We ran r2SCAN+rVV10 on S and Ti on each other's sites in 1T-TiS2 (P-3m1) (charge: 0) (remark: ends as another defect, in which an exchanged atom lies far from the site that it was given) and found that its formation energy of a close antisite pair is 4.75 eV.

We ran r2SCAN on the sodium–zinc anti-site defect pair in orthorhombic Na2 S2 Zn1 (Ibam, #72) (charge: 0) and found that its formation energy of a close antisite pair is 1.66 eV.

When the hafnium–tantalum anti-site defect pair in cubic C4 Hf1 Ta3 (Pm-3m, #221) (charge: 0) is calculated with r2SCAN, the formation energy of a close antisite pair is -0.19 eV.

When Mn and Pt on each other's sites in MnPt (P4/mmm) (charge: 0) is calculated with r2SCAN, the formation energy of a close antisite pair is 1.86 eV.

We ran r2SCAN on the niobium–antimony anti-site defect pair in A15 Nb3Sb (charge: 0) and found that its formation energy of a close antisite pair is 2.92 eV.

When the lead–tellurium anti-site defect pair in rock salt lead telluride (charge: 0) is calculated with r2SCAN+rVV10, the formation energy of a close antisite pair is 2.87 eV.

We ran r2SCAN on the tin–zinc anti-site defect pair in inverse spinel zinc orthostannate (Imma, #74) (charge: 0) and found that its formation energy of a close antisite pair is 0.49 eV.

We ran r2SCAN on the copper–zinc anti-site defect pair in orthorhombic copper zinc silicon sulfide (Cu2ZnSiS4) (Pmn21, #31) (charge: 0) and found that its formation energy of a close antisite pair is 0.22 eV.